Computed values

ωB97M-V/SMD//B3LYP-D4 predicts that the reaction intermediate for oxidation of the Ge-Se bond in GeH₂(OH)-SeGeH₃ (GeSe cluster) by aqueous Br₂ (3 further explicit waters, etchant at 1 mol/L, multistep oxidation; at this point: with the bond whole) has a Wiberg bond order between the central Ge and the leaving Se of 0.80, a partial charge on the central Ge from IAO population analysis of 0.91 e and an IAO partial charge of the leaving selenium atom of 0.04 e.
ωB97M-V/SMD//B3LYP-D4 predicts that the transition state in the aqueous cleavage of the Ge-Se bond of GeH2(OH)-SeGeH3 (a cluster model of GeSe) by OH⁻ (3 further explicit waters, etchant at 1 mol/L, direct path with no adduct; at this point: Ge-O forms, Ge-Se breaks and H transfer) has a Wiberg bond order between the central Ge and the leaving Se of 0.74, a partial charge on the central Ge from IAO population analysis of 0.92 e, an IAO partial charge of the leaving selenium atom of -0.54 e and a Ge-O Wiberg bond order (forming bond) of 0.27.